Simulation summary

Q: What does r²SCAN give for Pt2GaSn [P21/m]?
A: The D(EF) is 0.31 per eV per atom.

Q: What does r²SCAN give for Ag₄AuZn₄ [No. 139]?
A: The Im ε_inter at ħω = 0.5 eV is 73, the Im ε_inter at ħω = 0.75 eV is 38, the Im ε_inter at ħω = 1 eV is 18, the Im ε_inter at ħω = 1.25 eV is 10, the Im ε_inter at ħω = 1.5 eV is 7.4 and the Im ε_inter at ħω = 2 eV is 12.

Task: estimate the r²SCAN result for Hf₃Zr₃MnTe₂ [No. 189].
Answer: N_5d(EF) of Hf in states/(eV·Hf atom) 0.56, N_4d(EF) of Zr in states/(eV·Zr atom) 0.65, N_3d(EF) of Mn in states/(eV·Mn atom) 0.59, N_5s(EF) of Te in states/(eV·Te atom) 0.007 and N_5p(EF) of Te in states/(eV·Te atom) 0.037

Task: estimate the r²SCAN result for magnesium dichromate (MgCr₂O₇) [No. 4].
Answer: n-type DOS effective mass 10 m_0, effective density of states at the conduction band edge at 300 K 8.3e+20 cm⁻³, E_CB2 − E_CB1 0.00 eV, hole mass 9.6 m_0, density-of-states mass md* for holes 8.1 m_0 and NV (300 K) 5.8e+20 cm⁻³

Q: What does r2SCAN with spin–orbit coupling give for antimony triselenide (Sb₂Se₃) [No. 167]?
A: The energy separation of the spin-split valence bands is 0.00 meV, the linear-in-k valence-band spin-splitting parameter is 0.00 eV Å, the conduction-electron spin splitting is 0.00 meV and the spin-splitting parameter α of the conduction band is 0.00 eV Å.

Task: estimate the r²SCAN result for Ni₇GaSi₂ [No. 139].
Answer: electron occupation of the 3d subshell per nickel atom 8.9, occupied Ni 3d band centre relative to EF -2.14 eV, electron occupation of the 4s subshell per gallium atom 1.3, occupied Ga 4s band centre relative to EF -7.57 eV, electron occupation of the 4p subshell per gallium atom 2.6 and occupied Ga 4p band centre relative to EF -4.05 eV

Q: What does r²SCAN give for Zr₆MnGe₂ [No. 189]?
A: The L* (CIELAB colour) is 77, the color coordinate a* is 1, the colour coordinate b* is 3 and the colour coordinate C* (CIELAB) is 3.

Task: estimate the r2SCAN+rVV10 shifted to the HSE06 gap result for C₁₈H₁₂Cl₂N₂O [No. 2].
Answer: long-wavelength limit of the optical refractive index n∞ 1.92, ε∞ 3.68, 589 nm refractive index 2.03, Δn(λ → ∞) 0.519, refractive-index anisotropy at 589 nm 0.659 and Abbe number Vd 8.3